DFT results

DFT-PBEsol run on low-cristobalite SiO2(101) (single-silanol coverage: 4.9 nm⁻²), band of the bend of OH bonded to Si (mixed with the Si-O stretch of OH bonded to Si; 2 modes per cell) at the reacting site before the step O-SiMe3* + MgCp2 → O-Mg(C5H5)* + Si(C5H5)Me3 (earlier: SiMe3(NMe2) binds at O-H and loses NMe2 as HNMe2), in-plane cell area of 1.6 nm² (remark: not checked against measurements) finished: integrated IR absorption intensity per cell, polarised along the surface normal = 200 km/mol
DFT-PBEsol run on Si(100)-(2×1), with one H on each dimer atom, band of the B-H stretch of BH bonded to B and Si (one mode per cell) at the reacting site after the step Si-H* + B2H6 → Si-B2H5* + H2, 1.2 nm² cell (remark: not checked against measurements; the product may have lower forms) finished: integrated IR absorption intensity per cell, polarised along the surface normal = 6.4 km/mol
rev-vdW-DF2 run on amorphous InGaZnO4 with 6.9 OH per nm², band of the bend of OH bonded to two Zn (the lower in wavenumber of 2 such; one mode per cell) at the reacting site before the step O-H* + O-SiH3* → (O)2SiH2* + H2 (earlier: SiH3(NiPr2) binds at O-H and loses NiPr2 as HNiPr2), 1.2 nm² cell (remark: not checked against measurements; one small patch, and a learned potential made the glass; less sure, as it couples to atoms that were held) finished: integrated IR absorption intensity per cell, polarised along the surface normal = 4.2 km/mol
r2SCAN+rVV10 run on β-Si3N4(0001) with 6.0 NH2 and 6.0 NH per nm², band of the rock of NH2 bonded to Si (the 3rd highest in wavenumber of 3 such; one mode per cell) at the reacting site after the step N-HfCl(NH2)2* + NH3 → N-Hf(NH2)3* + HCl (earlier: HfCl4 binds at N-H and loses Cl as HCl, then NH3 replaces the grafted group's Cl with NH2, releasing HCl (twice)), 1.5 nm² cell (remark: not checked against measurements; the product may have lower forms; less sure, as it couples to atoms that were held) finished: integrated IR absorption intensity per cell, polarised along the surface normal = 3.6 km/mol